Calculated properties

VNiSi (vanadium nickel silicide) (space group F-43m); DFT-PBE; elastic constant C12: 129.9 GPa; elastic constant C44: 86.01 GPa; largest spin moment on one atom: 0.807 μB
intermetallic CoCu (space group P-3m1); DFT-PBEsol; elastic constant C12: 160.3 GPa; elastic constant C13: 108.5 GPa; elastic constant C33: 345.6 GPa; elastic constant C44: 62.38 GPa; largest spin moment on one atom: 1.587 μB; Poisson's ratio (Hill average): 0.320
intermetallic Ta2MoCo (space group Fm-3m); DFT-PBE; elastic constant C12: 154.9 GPa; elastic constant C44: 91.65 GPa; largest spin moment on one atom: 0.982 μB; Poisson's ratio (Hill average): 0.314; longitudinal speed of sound in a polycrystal: 4.992 km/s; transverse speed of sound in a polycrystal: 2.600 km/s
VNbC2 (space group P-6m2); DFT-PBEsol; elastic constant C12: 180.5 GPa; elastic constant C13: 154.3 GPa; elastic constant C33: 697.3 GPa; elastic constant C44: 56.21 GPa; largest spin moment on one atom: 0.296 μB